Computed values

Mo substituting for Cu at the (112)[1-10] symmetric tilt grain boundary in θ-CuAl2, one solute atom per 0.83 nm²; RPBE (remark: not checked against measurements); segregation energy from a substitutional site in bulk CuAl2 (negative if bound) (most stable site) -0.84 eV
α-cristobalite SiO₂(101) surface with 4.9 single silanol groups per nm², band of the Si-O stretch of O bonded to Hf and Si (mixed with the symmetric N-C stretch of CH3 bonded to N; the lower in wavenumber of 2 such; one mode per cell) at the reacting site after the step Hf-O-H* + SiH(NMe2)3 → Hf-O-SiH(NMe2)2* + HNMe2 (earlier: HfCl4 binds at O-H and loses Cl as HCl, then H2O replaces the grafted group's Cl with OH, releasing HCl (three times)), simulation cell of 1.6 nm²; r2SCAN+rVV10 (remark: not checked against measurements; the product may have lower forms); infrared intensity (per cell, field normal to the surface) 190 km/mol
gaseous Mg(EtCp)F, name: (ethylcyclopentadienyl)fluoromagnesium; CCSD(T)//ωB97X-D3(BJ) (remark: not checked against measurements); vertical ionization energy 8.81 eV; adiabatic ionization energy 8.40 eV; adiabatic electron affinity 0.20 eV; anion vertical detachment energy 0.96 eV
clean AlN(101̄0) surface, ordered monolayer of the thiol C10H5F17S (R-SH → RS* + H*, R = 1H,1H,2H,2H-perfluorodecyl, H* on a surface anion), 1-molecule cell, 3.24 molecules/nm²; rev-vdW-DF2 (remark: this kind of calculation missed its lab check); monolayer thickness (from the uncoated surface's top atom to the molecules', not counting H) 13.2 Å
gaseous IrCp(CO)2, name: dicarbonyl(cyclopentadienyl)iridium; binary-encounter-Bethe (BEB) theory on G0W0 levels//ωB97X-D3(BJ) (remark: not checked against measurements); total electron-impact ionization cross section at 50 eV 22.9 Å²; total electron-impact ionization cross section at 70 eV 24.4 Å²; total electron-impact ionization cross section at 100 eV 24.0 Å²; total electron-impact ionization cross section at 200 eV 19.4 Å²; total electron-impact ionization cross section at 500 eV 11.6 Å²; total electron-impact ionization cross section at 1000 eV 7.09 Å²
amorphous InZnO_x (In/Zn = 1/1), O atom (bonded to 2 In and 1 Zn; 1.80 Å from the defect) at an O vacancy with one H 4.2 Å away (charge +1; as H on metal; the missing O was bonded to 3 In and 1 Zn; the metals nearest to the vacant site are In at 2.0 Å, In at 2.3 Å, In at 2.5 Å, Zn at 2.6 Å and Zn at 2.6 Å); HSE06 on r2SCAN geometries (remark: such values missed their lab check; a learned potential made the glass); quadrupole coupling C_Q of ¹⁷O 4.39 MHz
Ni_Co at the Si-terminated CoSi₂(111)/β-Si₃N₄(0001) coincidence interface, one impurity atom per 0.49 nm², near-coincidence match of 4:1 surface cells, in-plane rotation 0°, misfit accommodated by straining Si₃N₄ -1.2% and -1.2%; RPBE (remark: the same calculation in r2SCAN missed its lab check; an idealized interface, with no sites tried inside the Si3N4; depends on the coverage, as the cell is narrow; the fracture surfaces are metastable); Rice-Wang change in the work of separation per solute atom (negative if embrittling) (solute on the CoSi2 fracture surface) -0.03 eV
gas-phase protonolysis Rh(Me-amd)(CO)₂ + PH₃ → Rh(PH₂)(CO)₂ + HMe-amd, HMe-amd: N,N'-dimethylacetamidine, Me-amd: N,N'-dimethylacetamidinate; PBE0-D3(BJ)//ωB97X-D3(BJ) (remark: the same calculation in ωB97M-V missed its lab check on activation energies; the saddle lies below the separated products); activation enthalpy at 298 K (from separated reactants, singlet path) 16.1 kJ/mol
defect complex V_O + 2 F near the heterointerface of an amorphous HfO₂ film on amorphous SiO₂, 2.0 Å into the a-HfO₂ from interface 1; HSE06 (remark: one site in one model; not checked against measurements); binding energy (positive if bound) relative to 2 free F atoms (charge 0 before and after) 11.90 eV; binding energy (positive if bound) relative to 2 free F atoms (Fermi level at the CBM of amorphous HfO2) 10.28 eV
clean Ir(111), Hf atom (bonded to 3 N and C, and to 2 Ir of the surface) of intact adsorbed HfCp(NMe2)3, adsorption density 0.98 nm⁻²; PBEsol ΔSCF on r2SCAN+rVV10 geometries (remark: not checked against measurements; partly dissociated, with a bond stretched by over 18%; less sure for a transition metal in a compound); core-level Hf 4f7/2 binding-energy shift (relative to Hf bonded to 3 N and 5 C in gaseous HfCp(NMe2)3, after adding the adsorbate-free surface's work function) 0.47 eV
a-In–Ga–Zn–O with cation ratio In:Ga:Zn = 2:3:1, O atom (bonded to 3 In and 1 Zn; 3.18 Å from the defect) at interstitial H (charge +1; as a hydroxyl; nearest metals Ga at 2.5 Å, Zn at 2.6 Å, Zn at 2.8 Å, In at 2.9 Å and In at 2.9 Å); HSE06 on r2SCAN geometries (remark: such values missed their lab check; a learned potential made the glass); quadrupole coupling C_Q of ¹⁷O 1.19 MHz
amorphous In-Ga oxide (In:Ga = 1:5), Ga atom (bonded to 5 O at 1.88 to 2.00 Å), defect-free, quenched sample 7; LAK on r2SCAN geometries (remark: such values missed their lab check; a learned potential made the glass); quadrupole coupling C_Q of ⁷¹Ga 3.8 MHz
bare (010) surface of NiSi (space group Pnma, b < a and b < c), surface Si atom (bonded to 4 Ni and Si, and to N of the adsorbate; level with the adsorbate-free surface's top heavy atom) beside intact adsorbed MeNH2, adsorption density 0.89 nm⁻²; RPBE ΔSCF on r2SCAN+rVV10 geometries (remark: its lab check passed, but had no case like this; the thin slab distorts; the surface is metastable, as it has a lower form); core-level Si 2p3/2 binding energy (from the Fermi level, calibrated to one measured line) 99.90 eV; core-level Si 2p3/2 binding-energy shift (relative to the substrate's own line) 0.22 eV
the aqueous reaction HF + SnF3(OSi(OH)3) → Si(OH)4 + SnF4, undissociated molecules at 1 mol/L in pure water, no explicit solvent; ωB97M-V/SMD//B3LYP-D4 (remark: checked against only a few measurements; the continuum hydrates HF too weakly); Gibbs energy of reaction at 25 °C -12.9 kJ/mol; electronic energy of reaction -1.9 kJ/mol
bare MgO(100), band of the C-H stretch of CH3 bonded to N (the highest in wavenumber of 3 such; 2 modes per cell) at the reacting site after the step SiMe3(NMe2) → SiMe3* + NMe2*, simulation cell of 1.4 nm²; rev-vdW-DF2 (remark: not checked against measurements; the product may have lower forms); infrared intensity (per cell, field normal to the surface) 4.8 km/mol
reconstructed variant of F-bearing amorphous Al₂O₃, one impact of a neutral 25 eV H atom, normal incidence at 0 K, aimed 0.1 Å off the highest Al, the path missing an F 1.3 Å above the top by 0.84 Å and a top-level Al by 0.10 Å, z measured downward from the host's highest atom, negative above it; r2SCAN molecular dynamics (remark: one trajectory, not a mean; a learned potential made the glass); kinetic energy of the slab (at 56 fs) 1.10 eV
rutile SnO₂, Ta_{Sn}–Al_{Sn} complex, minimum-energy configuration at every charge state; DD-r2SCAN (remark: not checked against measurements); transition level above valence band (+1/0) 1.01 eV; pressure coefficient of the transition level's height above the valence band (+1/0) -7 meV/GPa; pressure coefficient of the transition level's depth below the conduction band (+1/0) 61 meV/GPa
GaP, Zn_{Ga}–Mg_{Ga} complex, charge -1, spin 1/2, about Cs symmetry, nucleus: P with 2 Ga at 2.32 Å, 1 Zn at 2.36 Å and 1 Mg at 2.52 Å, with the most spin; PBEsol on HSE06 geometries (remark: probably depends on the cell's size; the isotropic part lacks core polarization; in a test radical the isotropic part was over 25% off the all-electron value); isotropic ³¹P hyperfine coupling a 42.1 MHz; axial ³¹P hyperfine coupling b (A∥ = a + 2b) 68.8 MHz
amorphous In-Zn oxide (In:Zn = 2:1), In atom (bonded to 6 O; 3.85 Å from the defect) at interstitial H (charge -1; as a hydroxyl; nearest metals In at 2.4 Å, In at 2.7 Å, In at 2.7 Å, In at 3.3 Å and In at 3.4 Å); r²SCAN (remark: not checked against measurements; a learned potential made the glass; it may ionize in a larger cell; metals trap two of the electrons, and in HSE06 such forms are almost never as stable as charge +1; without the cell's charged background, about 0.2 eV higher per unit of positive charge; with the core hole its sign may differ); initial-state In 1s binding-energy shift (relative to its element's mean in the defect-free film) -0.08 eV; initial-state In 1s binding-energy shift (relative to the same atom without the defect) 0.09 eV
InSb (#216), under (111)[112̄] shear, all other stress components relaxed; r²SCAN; stiffness of the softest long-wavelength acoustic wave (at 28% shear strain) 2.5 GPa
amorphous In2O3, In atom (with a share of the trapped electrons; neighbours O at 2.16, 2.16, 2.26, 2.37 and 2.58 Å; nearest metal In at 2.86 Å; 3.84 Å from the defect) at interstitial H (charge -1; as a hydroxyl; nearest metals In at 2.4 Å, In at 2.5 Å, In at 2.7 Å, In at 2.9 Å and In at 2.9 Å); LAK on r2SCAN geometries (remark: such values missed their lab check, which had only other elements; a learned potential made the glass; it may ionize in a larger cell; metals trap two of the electrons, and in HSE06 such forms are almost never as stable as charge +1; includes a lasting rearrangement of the glass); quadrupole coupling C_Q of ¹¹⁵In 229 MHz; field-gradient asymmetry η 0.27
gaseous Ni(C2H4)(CO)2, name: dicarbonyl(ethylene)nickel; binary-encounter-Bethe (BEB) theory on Hartree-Fock orbitals with an ωB97M-V threshold (remark: not checked against measurements; its ionization threshold is unsure); electron-impact ionization rate coefficient (Maxwellian electrons, kT = 2 eV) 3.3e-16 m³/s
C on O's site with added H near the interface of amorphous SiO₂ on amorphous InGaZnO₄ (model 2), 3.4 Å into the a-InGaZnO₄ from interface 2; HSE06 (remark: one site in one model; shallow levels aren't counted; the passivant doesn't stay bonded at the defect; includes a wider rearrangement of the stack); stable charge with the Fermi level at the VBM of amorphous InGaZnO4 7 e; stable charge with the Fermi level at the CBM of amorphous InGaZnO4 -1 e
gas-phase reaction HfCl₄ + PH₃ → Hf(PH₂)Cl₃ + HCl; PBE0-D3(BJ)//ωB97X-D3(BJ) (remark: the same calculation in ωB97M-V missed its lab check on transition metals' reaction enthalpies); reaction enthalpy at 298 K 137.0 kJ/mol
TiN (Fm-3m), Cd on Ti's site, rich limits set by the pure elements or spontaneous vacancies, ignoring other compounds; optB86b-vdW on r2SCAN geometries (remark: not checked against measurements); solution energy (Ti-rich, Cd from bulk Cd) 5.32 eV; solution energy (N-rich, Cd from bulk Cd) 2.80 eV
Co (#194), [0001]-oriented step edge on the (101̄0) face, 11-fold coordinated Co atom (cutoff 2.92 Å) on the unreconstructed (41̄3̄0) vicinal surface, monolayer-high steps, 8.6 Å wide terraces with closely spaced top two planes, edge termination second lowest in PBEsol energy, with 5-fold coordinated Co as its least coordinated atom; PBEsol; outward displacement from the bulk site (normal to the vicinal surface) 0.06 Å; mean change in its bond lengths from the bulk 0.1 %; centre of its occupied d states (relative to the Fermi level) -2.18 eV; atomic magnetic moment 1.65 μB
bare cubic TaN(100), distorted, Mo atom (in Cl4MoO; bonded to O and 4 Cl, and to N and 2 Ta of the surface) of reacted MoOCl4 (split into Cl4Mo (on N and Ta) and O (on Ta)), coverage 0.65 per nm²; PBEsol ΔSCF on r2SCAN+rVV10 geometries (remark: its lab check passed, but had no case like this; the thin slab distorts; the surface is metastable, as it has a lower form; the slab is probably too thin, so it may be 0.4 eV off; its calibration, in a metal, may not carry over; other products may be lower; less sure for a transition metal in a compound); core-level Mo 3d5/2 binding energy (from the Fermi level, calibrated to one measured line) 228.45 eV
a-In–Ga–Zn–O with cation ratio In:Ga:Zn = 5:1:6, O atom (bonded to 1 In and 2 Zn; 3.62 Å from the defect) at an O vacancy holding two H (charge +2; as one H on metal and a hydroxyl; the missing O was bonded to 1 In and 2 Zn; nearest metals Zn at 1.9 Å, Zn at 2.0 Å, In at 2.2 Å, Zn at 2.7 Å and Zn at 3.1 Å); r²SCAN (remark: such values missed their lab check; a learned potential made the glass); quadrupole coupling C_Q of ¹⁷O 4.16 MHz; field-gradient asymmetry η 0.66
InAl₃As₄ (#215), point defect Cr_{In}, alloy with ordered site occupancies, growth conditions best suited to forming the defect, μ_Cr − μ_Cr(elemental) = -0.02 eV, μ_In − μ_In(elemental) = -0.01 eV; r2SCAN with HSE06 band edges (remark: not checked against measurements); formation energy with Fermi level at valence band top (charge +1) 0.92 eV; formation energy with Fermi level at valence band top (charge 0) 1.40 eV; formation energy with Fermi level at valence band top (charge -1) 2.61 eV; formation energy with Fermi level at valence band top (charge -2) 4.51 eV; formation energy with Fermi level in mid gap 1.40 eV
the gas-phase dissociation SiPhF2 → SiPhF + F; CCSD(T)//ωB97X-D3(BJ) (remark: not checked against measurements); bond dissociation energy at 0 K 5.02 eV
TDMAHf adsorbed on clean IrO₂(110), coverage 0.83 per nm², reacted: split into HfC8H23N4 (on Ir and O) and H (on Ir), 1 C-H bond opened; r2SCAN+rVV10 (remark: the thin slab distorts); net Bader charge on the adsorbate's original atoms 1.22 e; work function change on adsorption -2.00 eV
H/Si(110) at a coverage of one H on every top-layer Si atom, etch step (*Si)(*SiH)2Si(OCH3) + H2O(g) → (*Si)(*SiH)Si(OCH3)(OH) + *SiH2 (H2O breaking the Si-Si chain bond), in-plane cell area of 1.25 nm²; rev-vdW-DF2//r2SCAN+rVV10 (remark: not checked against measurements); adsorption energy before reaction (negative if bound) -0.19 eV; reaction energy (from the separated reactants to the product) 0.37 eV; reaction energy (from the separated reactants to the product, at the best site found) 0.29 eV